Computed values

When MoI₄ + HCl → MoHClI₄ (gas phase, oxidative addition) is calculated with PW6B95-D3(BJ)//ωB97X-D3(BJ) (remark: the same calculation in ωB97M-V missed its lab check on transition metals' reaction enthalpies), the enthalpy change from reactants to products at 298 K is 90.9 kJ/mol.